Task: estimate the r2SCAN meta-GGA result for Sr2Al3Ge [R-3m] (constrained to the Sr2Al3Sn lattice).
Answer: average DOS within approximately ±0.2 eV of the Fermi level 0.420 states/eV per atom, Drude ħω_p (rms average over x, y and z) 4.620 eV, ħω_p,ab 4.740 eV, c-axis Drude plasma frequency 4.368 eV, ρ × λ (directional average) 16.40 10⁻¹⁶ Ω m² and basal-plane ρλ 15.95 10⁻¹⁶ Ω m²

Q: What does DFT (PBEsol) give for BeCd4Se3Te2 [Imm2]?
A: The volume per atom is 27.9 A^3/atom.

Q: What does SevenNet-l3i5 (machine-learned potential) give for Rh3Ag2Sb [P-3m1]?
A: The lowest Γ-point phonon frequency excluding acoustic modes (imaginary reported as negative) is 66.37 cm-1.

Task: estimate the PET-OMAD-S (machine-learned potential) result for In4Ga3P7 [R3m].
Answer: shear modulus (VRH average) 34.47 GPa, Hill Young's modulus EH 88.71 GPa, elastic modulus C11 120.4 GPa, elastic modulus C12 44.90 GPa, elastic modulus C13 38.97 GPa and elastic modulus C33 137.7 GPa

Q: What does HSE06+D3(BJ) give for ZrMoS4 [Pm] (+1.5% biaxial strain in the (001) plane)?
A: The average DOS within approximately ±0.2 eV of the Fermi level is 0.195 states/eV per atom, the strain energy Es is 5.952 meV per atom and the average in-plane normal stress (+ tensile, − compressive) is 3.406 GPa.

Q: What does OFR2 give for Ba2ScO3Cl [P4/nmm]?
A: The computed direct band gap is 3.763 eV.

Q: What does r2SCAN meta-GGA give for Sr2FeO2F2 [I4/mmm] (-1.2% uniaxial deformation along [110])?
A: The lowest Γ-point phonon frequency excluding acoustic modes (imaginary reported as negative) is 121.9 cm-1.

Task: estimate the r2SCAN meta-GGA result for K4BrCl3 [Imm2].
Answer: CBM effective mass 0.52 m_0